Calculated properties

A-La₂O₃, O–Y complex (Oᵢ–Y_La) / HSE06 / pair binding energy (positive means attraction) for Y_La⁰ + Oᵢ⁰ -> (Y_La–Oᵢ)⁰: 0.24 eV / pair binding energy (positive means attraction) for Y_La⁰ + Oᵢ²⁻ -> (Y_La–Oᵢ)²⁻: 0.22 eV
m-ZrO₂, Y–Mg complex (Y_Zr–Mg_Zr) / PBE0 (remark: the host may rearrange around Mg_Zr–Y_Zr(+1); the host may rearrange around Mg_Zr(+1)) / pair binding energy (positive means attraction) for Mg_Zr⁺ + Y_Zr⁰ -> (Mg_Zr–Y_Zr)⁺: 0.89 eV
monoclinic InGaZnO₄ (P2/m), H–N complex (Hᵢ–N_O), an ordered alloy / r2SCAN (remark: N_O–H_i(+5) may not be converged; N_O(+4) may not be converged) / pair binding energy (positive means attraction) for N_O⁴⁺ + Hᵢ⁺ -> (N_O–Hᵢ)⁵⁺: -1.53 eV
monoclinic Ga₂O₃, Zn–Al complex (Zn_Ga–Al_Ga) / HSE06 / pair binding energy (positive means attraction) for Al_Ga⁰ + Zn_Ga⁺ -> (Al_Ga–Zn_Ga)⁺: 0.03 eV / pair binding energy (positive means attraction) for Al_Ga⁰ + Zn_Ga⁰ -> (Al_Ga–Zn_Ga)⁰: 0.01 eV / pair binding energy (positive means attraction) for Al_Ga⁰ + Zn_Ga⁻ -> (Al_Ga–Zn_Ga)⁻: 0.03 eV
cubic Sc2O3 (Ia-3), Mg on Sc's site next to a vacancy of Sc / HSE06 (remark: Mg_Sc–v_Sc(+2) can rearrange into a lower defect; the host may rearrange around Mg_Sc–v_Sc(+2); the host may rearrange around Mg_Sc(+1); the host may rearrange around v_Sc(+2); a lower state of v_Sc(+2) may be missing) / pair binding energy (positive means attraction) for Fermi level at the host's own trapped hole's level: 0.33 eV
rhombohedral LaAlO₃, vacancy–Sr complex (Va_Al–Sr_La) / r2SCAN / pair binding energy (positive means attraction) for Sr_La⁻ + Va_Al³⁻ -> (Sr_La–Va_Al)⁴⁻: -0.40 eV
2H-AlN, H–B complex (Hᵢ–B_Al) / PBE0 / pair binding energy (positive means attraction) for B_Al⁰ + Hᵢ⁺ -> (B_Al–Hᵢ)⁺: 1.53 eV / pair binding energy (positive means attraction) for B_Al⁰ + Hᵢ⁻ -> (B_Al–Hᵢ)⁻: 0.12 eV
HfZrO4 (Pc), interstitial O next to interstitial O, an ordered alloy / r2SCAN (remark: O_i–O_i(-4) may not be converged) / pair binding energy (positive means attraction) for Oᵢ²⁻ + Oᵢ²⁻ -> (Oᵢ–Oᵢ)⁴⁻: 0.63 eV
alpha-quartz SiO₂ (P3₂21), Mg–F complex (Mg_Si–F_O) / HSE06 (remark: the host may rearrange around F_O–Mg_Si(+2); the host may rearrange around Mg_Si(+1); a lower state of Mg_Si(+1) may be missing) / pair binding energy (positive means attraction) for EF at the VBM: 1.47 eV
baddeleyite-type HfO₂, Ca–Ca complex (Ca_Hf–Ca_Hf) / HSE06 (remark: the host may rearrange around Ca_Hf–Ca_Hf(-1); the host may rearrange around Ca_Hf(0)) / pair binding energy (positive means attraction) for Ca_Hf⁻ + Ca_Hf⁰ -> (Ca_Hf–Ca_Hf)⁻: 1.13 eV
sphalerite-type CdTe, P–Na complex (P_Te–Na_Cd) / HSE06 (remark: the host may rearrange around Na_Cd–P_Te(+2); the host may rearrange around P_Te(+1)) / pair binding energy (positive means attraction) for Na_Cd⁻ + P_Te⁺ + 2 h⁺ -> (Na_Cd–P_Te)²⁺: 0.94 eV
3C-SiC, vacancy–Al complex (Va_Si–Al_Si) / HSE06 (remark: Al_Si–v_Si can rearrange into a lower defect; v_Si can rearrange into a lower defect) / pair binding energy (positive means attraction) for Al_Si⁻ + Va_Si⁻ -> (Al_Si–Va_Si)²⁻: -0.52 eV
cubic BN (F-43m), vacancy–S complex (Va_B–S_N) / r2SCAN (remark: v_B(-3) may not be converged) / pair binding energy (positive means attraction) for S_N⁺ + Va_B³⁻ -> (S_N–Va_B)²⁻: 4.30 eV
sapphire (Al₂O₃), vacancy–Zn complex (Va_Al–Zn_Al) / HSE06 (remark: Zn_Al–v_Al(+2) can rearrange into a lower defect; Zn_Al–v_Al can rearrange into a lower defect; v_Al(+3) can rearrange into a lower defect; the host may rearrange around v_Al(+3); v_Al can rearrange into a lower defect) / pair binding energy (positive means attraction) for EF at the VBM: -0.49 eV
C (Fd-3m), Mg on C's site next to Si on C's site / r2SCAN / pair binding energy (positive means attraction) for Mg_C⁺ + Si_C⁰ -> (Mg_C–Si_C)⁺: 1.27 eV / pair binding energy (positive means attraction) for Mg_C⁰ + Si_C⁰ -> (Mg_C–Si_C)⁰: 2.24 eV / pair binding energy (positive means attraction) for Mg_C⁻ + Si_C⁰ -> (Mg_C–Si_C)⁻: 0.30 eV / pair binding energy (positive means attraction) for Mg_C²⁻ + Si_C⁰ -> (Mg_C–Si_C)²⁻: -1.48 eV
ZB GaAs, S–C complex (S_As–C_As) / r2SCAN / pair binding energy (positive means attraction) for C_As⁻ + S_As⁺ -> (C_As–S_As)⁰: 0.29 eV
wurtzite GaN, Be–Be complex (Be_Ga–Be_Ga) / HSE06 (remark: the host may rearrange around Be_Ga–Be_Ga(+1)) / pair binding energy (positive means attraction) for EF at the VBM: 1.10 eV
molybdenite (MoS₂) (P6₃/mmc), Nb–N complex (Nb_Mo–N_S) / HSE06 / pair binding energy (positive means attraction) for EF at the VBM: 0.31 eV / pair binding energy (positive means attraction) for EF at midgap: -0.40 eV / pair binding energy (positive means attraction) for EF at the CBM: -0.50 eV / pair binding energy (positive means attraction) for neutral pair from neutral constituents: 0.31 eV
Si2N2O (Cmc21), B on Si's site next to C on N's site / PBE0 (remark: B_Si–C_N can rearrange into a lower defect) / pair binding energy (positive means attraction) for B_Si⁰ + C_N⁰ -> (B_Si–C_N)⁰: 0.70 eV / pair binding energy (positive means attraction) for B_Si⁻ + C_N⁰ -> (B_Si–C_N)⁻: 0.32 eV / pair binding energy (positive means attraction) for B_Si⁻ + C_N⁻ -> (B_Si–C_N)²⁻: -1.10 eV
rutile GeO₂ (P4₂/mnm), H–Sb complex (Hᵢ–Sb_Ge) / r2SCAN / pair binding energy (positive means attraction) for Sb_Ge⁺ + Hᵢ⁺ -> (Sb_Ge–Hᵢ)²⁺: -0.51 eV
zinc-blende GaP (F-43m), Zn–Te complex (Zn_Ga–Te_P) / r2SCAN / pair binding energy (positive means attraction) for Te_P⁺ + Zn_Ga⁻ -> (Te_P–Zn_Ga)⁰: 0.53 eV
zinc-blende InP (F-43m), C on P's site next to Mg on In's site / HSE06 (remark: the host may rearrange around C_P–Mg_In(+2)) / pair binding energy (positive means attraction) for EF at the VBM: 0.21 eV
diamond cubic Si (Fd-3m), C on Si's site next to N on Si's site / HSE06 / pair binding energy (positive means attraction) for EF at the VBM: 0.09 eV / pair binding energy (positive means attraction) for EF at midgap: 0.56 eV / pair binding energy (positive means attraction) for EF at the CBM: 0.91 eV / pair binding energy (positive means attraction) for neutral pair from neutral constituents: 0.56 eV
CuAu-I ordered InGaAs2 (P-4m2), Sn on In's site next to Sn on In's site, an ordered alloy / r2SCAN (remark: Sn_In–Sn_In(+2) can rearrange into a lower defect) / pair binding energy (positive means attraction) for Sn_In⁺ + Sn_In⁺ -> (Sn_In–Sn_In)²⁺: -0.25 eV
tetragonal HfSiO₄ (I4₁/amd), H–La complex (Hᵢ–La_Hf) / r2SCAN / pair binding energy (positive means attraction) for La_Hf⁻ + Hᵢ⁺ -> (La_Hf–Hᵢ)⁰: 0.50 eV / pair binding energy (positive means attraction) for La_Hf⁻ + Hᵢ⁻ -> (La_Hf–Hᵢ)²⁻: -0.04 eV
wurtzite BeO, H–vacancy complex (Hᵢ–Va_O) / HSE06 (remark: the atom fills the vacancy) / pair binding energy (positive means attraction) for Va_O⁰ + Hᵢ⁺ -> (Va_O–Hᵢ)⁺: 3.86 eV
zinc-blende SiGe, vacancy–Sb complex (Va_Si–Sb_Si), an ordered alloy / r2SCAN (remark: Sb_Si–v_Si(-1) can rearrange into a lower defect; Sb_Si–v_Si can rearrange into a lower defect) / pair binding energy (positive means attraction) for Sb_Si⁺ + Va_Si²⁻ -> (Sb_Si–Va_Si)⁻: 0.83 eV
β-Si₃N₄, Si–B complex (Si_N–B_Si) / r2SCAN (remark: B_Si–Si_N(-2) can rearrange into a lower defect; B_Si–Si_N can rearrange into a lower defect) / pair binding energy (positive means attraction) for B_Si⁻ + Si_N⁻ -> (B_Si–Si_N)²⁻: 0.24 eV
bixbyite In₂O₃, Mg–C complex (Mg_In–C_O) / HSE06 (remark: C_O–Mg_In(+5) may not be converged; C_O(+6) may not be converged) / pair binding energy (positive means attraction) for C_O⁶⁺ + Mg_In⁻ -> (C_O–Mg_In)⁵⁺: 3.41 eV
ZrSiO4 (I41/amd), La on Zr's site next to N on O's site / PBE0 (remark: La_Zr–N_O(+4) may not be converged; the host may rearrange around La_Zr–N_O(+4); N_O(+5) can rearrange into a lower defect; N_O(+5) may not be converged; the host may rearrange around N_O(+5)) / pair binding energy (positive means attraction) for La_Zr⁻ + N_O⁵⁺ -> (La_Zr–N_O)⁴⁺: 1.27 eV
rutile TiO₂, vacancy–Nb complex (Va_O–Nb_Ti) / HSE06 (remark: sensitive to the host's soft mode; Nb_Ti–v_O(+3) may not be converged) / pair binding energy (positive means attraction) for Nb_Ti⁺ + Va_O²⁺ -> (Nb_Ti–Va_O)³⁺: -0.22 eV